Simulation summary

Calculations on thulium ytterbium sulfide (Tm2YbS4) (Pnma) with HSE06 (remark: 4f levels left out) yield a theoretical lowest direct bandgap of 0.93 eV.
With HSE06, we obtain for NpHO (R-3m) a theoretical lowest direct bandgap of 1.92 eV.
Calculations on barium lanthanum bismuth oxide (Ba2LaBiO6) (R-3) with HSE06 yield a theoretical lowest direct bandgap of 3.82 eV, a theoretical Eg (with SOC) of 3.59 eV and a theoretical SOC-corrected minimum direct gap of 3.86 eV. Measurements on Ba2LaBiO6 (monoclinic double perovskite, C2/m) find an optical gap of 1.77 eV (powder, diffuse reflectance). Measurements on Ba2LaBiO6 (phase not stated) find an optical gap of 1.77 eV (powder, square-root (indirect-type) extrapolation, diffuse reflectance).
Calculations on barium cerium silver sulfide (Ba2CeAg2S5) (C2/m) with HSE06 yield a theoretical lowest direct bandgap of 1.68 eV, a theoretical Eg (with SOC) of 1.30 eV and a theoretical SOC-corrected minimum direct gap of 1.56 eV.
Calculations on (NH4)2Mg3(SO4)3(OH)2·2H2O (Cmc2_1) with HSE06 yield a theoretical lowest direct bandgap of 7.23 eV and a theoretical Eg (with SOC) of 7.23 eV.
With HSE06, we obtain for CaNiGe2O6 (P21/c) a theoretical lowest direct bandgap of 4.22 eV.
With HSE06, we obtain for Rb4PdP2S8 (P-1) a theoretical lowest direct bandgap of 2.96 eV and a theoretical Eg (with SOC) of 2.85 eV.
Calculations on Ra2CoB6O12 (R-3) with HSE06 yield a theoretical lowest direct bandgap of 5.02 eV and a theoretical Eg (with SOC) of 5.01 eV.
Calculations on Tm2O2Se (P-3m1) with HSE06 (remark: 4f levels left out) yield a theoretical lowest direct bandgap of 3.18 eV.
With HSE06, we obtain for lanthanum copper iron oxide (La2CuFeO6) (C2/m) a theoretical lowest direct bandgap of 1.87 eV.
Calculations on MgNiBr4 (R-3m) with r²SCAN+U+rVV10 yield a theoretical lowest direct bandgap of 2.95 eV.
Calculations on gadolinium tungsten oxide (Gd2WO6) (C2/c) with HSE06 yield a theoretical lowest direct bandgap of 4.21 eV and a theoretical Eg (with SOC) of 4.08 eV.
With GW (G₀W₀@r²SCAN), we obtain for ordered CdTe0.25Se0.75 (R3m) a theoretical lowest direct bandgap of 1.16 eV, a Z_VBM of 0.76, a quasiparticle renormalization factor Z at the CBM of 0.79, a theoretical Eg (with SOC) of 0.90 eV and a theoretical SOC-corrected minimum direct gap of 0.90 eV.
With HSE06, we obtain for C15H12CrN2O2S2 (P-1) a theoretical lowest direct bandgap of 3.13 eV and a theoretical Eg (with SOC) of 3.05 eV.
Calculations on francium sodium terbium bromide (Fr2NaTbBr6) (Fm-3m) with HSE06 (remark: 4f levels left out) yield a theoretical lowest direct bandgap of 5.51 eV, a theoretical Eg (with SOC) of 5.35 eV and a theoretical SOC-corrected minimum direct gap of 5.35 eV.
With r²SCAN+rVV10, we obtain for Rb2Ce2ZrSe6 (C2/m) a theoretical lowest direct bandgap of 0.61 eV.
With HSE06, we obtain for ZnIn2Te3Se (P1) a theoretical lowest direct bandgap of 1.65 eV, a theoretical Eg (with SOC) of 1.40 eV and a theoretical SOC-corrected minimum direct gap of 1.40 eV.
With HSE06, we obtain for Sc(SO4)Cl (P4/nmm) a theoretical lowest direct bandgap of 6.13 eV and a theoretical Eg (with SOC) of 5.84 eV.
Calculations on Ac2ONBr (I-4m2) with r²SCAN+rVV10 yield a theoretical lowest direct bandgap of 2.15 eV and a theoretical Eg (with SOC) of 1.28 eV.
With HSE06, we obtain for AgHgBr2Cl (P2_1/m) a theoretical lowest direct bandgap of 1.77 eV, a theoretical Eg (with SOC) of 1.76 eV and a theoretical SOC-corrected minimum direct gap of 1.76 eV.
Calculations on V3O5F (C2/m) with HSE06 yield a theoretical lowest direct bandgap of 0.75 eV.
Calculations on ytterbium vanadium oxide (YbV4O8) (P2_1/c) with HSE06 yield a theoretical lowest direct bandgap of 1.43 eV.
With HSE06, we obtain for Li3CeBi2 (P-3m1) a theoretical lowest direct bandgap of 0.77 eV.
Calculations on potassium indium oxide (K14In4O13) (P2_1/c) with HSE06 yield a theoretical lowest direct bandgap of 3.31 eV and a theoretical Eg (with SOC) of 3.31 eV.